Calculated properties

AuSO4 [I-4] by r²SCAN → ρ_calc 6.108 g/cm³, ⟨d_NN⟩ 1.597 Å, lattice parameter along the a axis 6.008 Å, c 4.414 Å, mean bond length between the Au site and its 4 nearest neighbours 2.170 Å
ZrSnPb2O6 [P4/mmm, no. 123] by r²SCAN → ρ_calc 8.537 g/cm³, ⟨d_NN⟩ 2.216 Å, lattice parameter along the a axis 4.134 Å, c 8.197 Å, mean bond length between the Zr site and its 6 nearest neighbours 2.072 Å
InCuSbSe4 [Imma, no. 74] by r²SCAN → ρ_calc 5.930 g/cm³, ⟨d_NN⟩ 2.518 Å, lattice parameter along the a axis 7.771 Å, b 7.860 Å, c 11.29 Å, avg. 1NN shell distance (Se site) 2.422 Å
VGdO4 [P4/nbm, no. 125] by GGA-PBEsol → ρ_calc 6.357 g/cm³, ⟨d_NN⟩ 1.839 Å, lattice parameter along the a axis 5.479 Å, c 4.736 Å, mean bond length between the V site and its 6 nearest neighbours 2.084 Å; vs experiment: VGdO4 (I41/amd): density 5.47 g/cm³ (single crystal)